Computed values

According to HSE06 ΔSCF on r²SCAN+rVV10 geometries, a surface Al atom (bonded to 5 O, and to O of the adsorbate; 0.2 Å below the adsorbate-free surface's top heavy atom; Al-O 1.78 to 2.03 Å, Al-adsorbate O 1.81 Å) beside reacted acetylacetone (enol) (split into C5H7O2 (on Al) and H (on O)) on bare α-Al2O3(1-102) (coverage 0.82 per nm²) (remark: its calibration, in a metal, may not carry over; other products may be lower) has a BE(Al 2p3/2) relative to E_vac of the surface prior to adsorption (single-line experimental calibration) of 79.40 eV.

According to RPBE ΔSCF on r²SCAN+rVV10 geometries, a surface Al atom (bonded to 9 Al, and to F of the adsorbate; 0.2 Å above the adsorbate-free surface's top heavy atom) beside intact adsorbed WF6 on clean Al(111) (at a coverage of 0.91/nm²) (remark: its lab check passed, but had no case like this; partly dissociated, with a bond stretched by over 18%; at best metastable, as a reacted form is lower) has an Al 2p3/2 core-level binding energy relative to EF (calibrated against one experimental peak) of 73.19 eV and a ΔBE(Al 2p3/2) vs. the substrate peak of 0.54 eV.